According to r²SCAN, a (100) slab of CoRh (I4$_{1}$/amd) (3.6 Å thick film) has a net magnetic moment of 1.6 μB per atom.

According to GGA-PBEsol, a (110) slab of CoFe$_{3}$Mn (Imm2) (7.9 Å thick film) (remark: doubtful) has a net magnetic moment of 0.6 μB per atom.

According to LDA, Co$_{4}$Rh (R$\bar{3}$m) has a net magnetic moment of 1.3 μB per atom.

According to GGA-PBEsol, a thin (0001)-oriented layer of AgRu$_{2}$Y$_{4}$ (~8 Å thick, indexed on the ordered crystal's axes, outermost Y replaced by Er) has a net magnetic moment of 0.7 μB per atom.

According to HISS, a (11$\bar{2}$0) slab of CrLiSe$_{2}$ (R$\bar{3}$m) (3.7 Å thick film) has a net magnetic moment of 0.8 μB per atom.

At the LDA level, CsRbFeH4 (I-4m2) shows a net magnetic moment of 0.3 μB per atom.

At the r²SCAN level, the (100) surface of CoNiCu (P4/nmm) (6.2 Å film) shows a net magnetic moment of 0.8 μB per atom.

At the LDA level, the (110) surface of Mn2As (F-43m) (7.7 Å film) (remark: doubtful) shows a net magnetic moment of 0.3 μB per atom.

According to HISS, a (11$\bar{2}$0) slab of VScO$_{3}$ (R$\bar{3}$) (10.3 Å thick film) has a net magnetic moment of 0.4 μB per atom.

According to HISS, the (010) surface of NaTmS2O8 (P21/m) (3.4 Å film) has a net magnetic moment of 0.2 μB per atom.

At the HSE level, a (001) slab of NiK$_{2}$Cl$_{4}$ (I4/mmm) (15.0 Å thick film) shows a net magnetic moment of 0.3 μB per atom.

According to r²SCAN, a (100) slab of NiPdCo (C2/m) (21.3 Å thick film) has a net magnetic moment of 1.0 μB per atom.

At the r²SCAN level, Co$_{3}$Fe$_{2}$Sb$_{4}$ (Cm) shows a net magnetic moment of 0.8 μB per atom.

At the LDA level, Cr$_{4}$W$_{2}$GeSi (P4/mmm) shows a net magnetic moment of 0.2 μB per atom.

At the LDA level, a (110) film of CoGaGe (about 10 Å thick (on the ordered crystal's own axes), with Mn for the outermost Co) shows a net magnetic moment of 0.4 μB per atom.

At the HISS level, Fe5Al4Si (P4/mmm) (remark: doubtful: the run may have ended in a false, metastable or unconverged electronic or spin state) shows a net magnetic moment of 0.3 μB per atom.

According to r²SCAN+rVV10, a (11$\bar{2}$0) slab of IrKF$_{6}$ (R$\bar{3}$m) (11.4 Å thick film) has a net magnetic moment of 0.2 μB per atom.

According to r²SCAN+rVV10, the (110) surface of MnCo4 (I4/m) (7.7 Å film) has a net magnetic moment of 2.2 μB per atom.

According to r²SCAN, the (100) surface of Mn2Pd3Au6 (C2/m) (8.6 Å film) has a net magnetic moment of 0.9 μB per atom.

At the PBEsol+SOC level, the (0001) surface of Cr3C2 (R-3c) (4.5 Å film) shows a net magnetic moment of 0.4 μB per atom.

At the r²SCAN level, a (100) slab of FeMn$_{2}$ (C2/m) (8.6 Å thick film) (remark: doubtful) shows a net magnetic moment of 1.7 μB per atom.

According to r²SCAN, a (11$\bar{2}$0) slab of AlCoRhRu (P3m1) (5.4 Å thick film) has a net magnetic moment of 0.9 μB per atom.

At the r²SCAN level, a (110) slab of L21 SnRu$_{2}$Mn (6.5 Å thick film) (remark: not the ground state) shows a net magnetic moment of 0.8 μB per atom.

According to r²SCAN, a (110) slab of Ga$_{8}$Co$_{2}$Mn (Cmmm) (6.4 Å thick film) has a net magnetic moment of 0.3 μB per atom.